Formula, System, Functional, Remark, Orders of magnitude by which uptake on Cu(111) is faster than on SiO₂ at 150 °C, Orders of magnitude by which uptake on Cu(111) is faster than on SiO₂ at 250 °C, Orders of magnitude by which uptake on Cu(111) is faster than on SiO₂ at 350 °C
pristine Cu(111) compared to a-SiO₂ with a surface OH density of 4.1 per nm², "initial uptake of tris(dimethylamino)silane with no inhibitor, precursor at 10 Pa", transition-state theory on optB88-vdW//r2SCAN+rVV10 (no better than guessing on published processes), "r2SCAN+rVV10 missed its lab check on sticking probabilities; first steps on ideal surfaces, not a film's selectivity; one patch of a glass that a learned potential made; the slab has a lower form; this approach missed its lab check on selectivity; uptake on Cu(111) may be too high", 0.1, 0.6, 0.8